Crystal & Space group & Method & C33 [GPa] & C44 [GPa] & Polycrystalline Poisson's ratio ν (Hill average) & Empirically estimated Vickers hardness [GPa] & Isotropic aggregate V_P [km/s] & Isotropic aggregate V_S [km/s] \\
\hline
ordered In0.5Al1.5NAs & P3m1 & HSE & 214.5 & 42.13 & 0.313 & 6.737 & 6.074 & 3.170 \\